DFT results

Compound; Space group; Case; Functional; Remark; Result
reaction Ti(N(CH3)2)2Cl2* → Ti(N(CH3)2)2Cl* + Cl* on Al-terminated Al3Ti(110) precovered with 17.1 H per nm²; -; 1.4 nm² cell; harmonic transition-state theory on RPBE//rev-vdW-DF2; "the layer rearranges into a higher form than its reference, and a lower one may exist; the barrier may be far too high, as the path may not begin at the reactant's lowest pose; the search may have missed a lower arrangement of the layer; may be too fast, as any rise to the separated fragments isn't counted; the reactant is unbound in this method, so this means little"; "base-10 logarithm of the forward reaction rate constant in s⁻¹ at 200 °C 13.0; base-10 logarithm of the forward reaction rate constant in s⁻¹ at 300 °C 13.1; base-10 logarithm of the forward reaction rate constant in s⁻¹ at 400 °C 13.1"
β-gallium sesquioxide; C2/m, #12; Hf-on-Ga substitution paired with the Ga vacancy (HfGa–VGa), charge -1, spin 1/2, on the Ga site with 4 O at a mean 1.84 Å and the Ga site with 4 O at a mean 1.84 Å, about Cs symmetry, nucleus: Ga with 4 O at 1.83 to 1.86 Å, 4.28 Å from the atom with the most spin; DD-PBE0 on HSE06 geometries; "this charge is never the stable one; the isotropic part lacks core polarization"; "gallium-69 contact hyperfine constant -4.28 MHz; axial hyperfine coupling constant b of ⁶⁹Ga (with A∥ = a + 2b) 0.29 MHz"
amorphous oxide with a metal composition of In:Ga:Zn = 2:1:2; -; "Zn atom (neighbours O at 1.89, 1.98, 1.99 and 2.09 Å; nearest metal Zn at 3.20 Å), defect-free, quenched sample 6"; r2SCAN; "not checked against measurements; a learned potential made the glass"; initial-state Zn 1s core-level binding energy shift relative to the Zn average in the defect-free film -0.19 eV
gas-phase reaction MoO2Br2 + Si(NH2)3 → MoOBr2 + Si(O)(NH2)3; -; "second reactant: a molecular model of a K centre, which is a threefold Si with an unpaired electron; surface modeled: silicon nitride"; ωB97X-D3(BJ); the pair has a much lower bound form, so the molecule may stay on the site instead; "ΔS of reaction at 1 bar and 298 K 20.2 J/(mol K); ΣZPE(products) − ΣZPE(reactants) -0.6 kJ mol⁻¹"
Pmc21 MgZnO₂ doped with 1.3×10^21 cm^-3 Zr on Mg sites (6.25% substitution); -; ordered alloy, periodic array of neutral dopants, at the undoped r2SCAN lattice, no spin-orbit coupling; r2SCAN; not checked against measurements; "band velocity at the Fermi surface normalized to the undoped band's (corrected for the dopant array's band folding) 0.98; spectral weight of the band crossing EF after unfolding 93 %; Zr-projected weight of the band at EF 2.4 %; band weight on replaced host atom (undoped, at FS) 0.5 %"
monoclinic HfO2; P21/c; Al on Hf's site next to interstitial Li, charge +1, spin 1/2, about C1 symmetry, nucleus: Al with 5 O at 1.82 to 1.95 Å and 1 Li at 2.41 Å, part of the defect, 1.9 Å from the atom with the most spin; PBEsol on HSE06 geometries; the isotropic part lacks core polarization; "isotropic ²⁷Al HFCC -10.9 MHz; ²⁷Al dipolar hyperfine coupling b (A∥ = a_iso + 2b) 0.69 MHz"
Si on Hf's site near the interface of monoclinic HfO2(001) on amorphous SiO2; -; 3.9 Å into the monoclinic HfO2 from interface 1, at a site bonded to 7 O, Fermi level at the VBM of monoclinic HfO2, against Si and hcp Hf; HISS; "one site in one model; a hybrid's energy for a metal is a doubtful reference; not checked against measurements"; "defect formation energy in charge state 0 4.33 eV; defect formation energy in charge state -1 9.98 eV; defect formation energy in charge state -2 15.69 eV"
C on O's site with added H near the interface of amorphous HfO2 on amorphous InGaZnO4; -; 3.7 Å into the amorphous InGaZnO4 from interface 2; r2SCAN; "one site in one model; includes a wider rearrangement of the stack; an unsure charge correction; the passivant doesn't stay bonded at the defect; its depth differs with its charge; not checked against measurements"; defect passivation energy, H₂ molecule reference, mid-gap Fermi level of amorphous InGaZnO₄ (negative = energy released) -1.03 eV